DFT results

## SiHI₂ adsorbed on (111)-oriented, Ni/Si-terminated NiSi after predeposition of 7.8 Ni atoms per nm², supercell area of 1.16 nm²
optB88-vdW//rev-vdW-DF2 results
remark: the same calculation in rev-vdW-DF2 missed its lab check on clean surfaces; an adsorbate has partly split; an adsorbed state may be short-lived
ΔE_form with HI, SiH₄ and H₂ gases as the energy reference: -4.20 eV